Computed values

HgSnS [P21/m, monoclinic]
functional: r2SCAN+rVV10
bulk modulus: 22 GPa

Mn3Pd12Si [P4/mmm]
functional: r2SCAN
formation energy from the elements: -0.4 eV per atom

TlHCl4 [C2/c]
functional: r2SCAN+rVV10
hole DOS effective mass: 6.1 m0
N_v at 300 K: 3.7e+20 cm⁻³
splitting of the top two valence bands: 0.00 eV

barium bromate [C2/c, monoclinic]
functional: r2SCAN
minimum Br–O interatomic distance: 1.65 angstrom
minimum Ba–O interatomic distance: 2.79 angstrom

La2MoO4(SeO3)2 [P-1]
functional: r2SCAN + spin-orbit coupling
valence-band spin splitting: 0.00 meV
α (VB spin splitting): 0.00 eV Å
spin-orbit-induced spin splitting in the conduction band: 0.00 meV
spin-splitting coefficient α for conduction electrons: 0.00 eV Å

vanadium(III) sulfide [P-1, triclinic]
functional: r2SCAN
V 3d orbital occupancy per atom: 3.7
band center ε_3d − E_F of occupied V states: -2.35 eV
S 3p orbital occupancy per atom: 4.6
band center ε_3p − E_F of occupied S states: -3.81 eV

RbMnRhAs2 [I-4m2, tetragonal]
functional: r2SCAN
formation energy from the elements: -0.6 eV per atom

C16H18BrNO4 [P21, monoclinic]
functional: r2SCAN+rVV10
formation energy from the elements: -0.2 eV per atom

La2Cr3O12 [Fddd, orthorhombic]
functional: r2SCAN shifted to the HSE06 gap
a-axis refractive index at 589 nm: 2.21
refractive index n along [010] at λ = 589 nm: 2.10
refractive index along the c axis at 589 nm: 2.09

CaGa2VO6 [C2/c]
functional: r2SCAN+U shifted to the HSE06 gap
refractive index for 589 nm light polarised at an angle of 8° to the a-axis: 1.82
refractive index n along [010] at λ = 589 nm: 1.86
refractive index at 589 nm approximately along c*: 1.92

Ba2Pt4InGe3 [P-4m2, tetragonal]
functional: r2SCAN
lightness (L*): 82
CIELAB a* (+ red, − green): -7
CIE b*: 12
metric chroma C*_ab: 14

LaCePt2Sb2 [P3m1]
functional: r2SCAN+rVV10
cerium site moment: 0.99 μ_B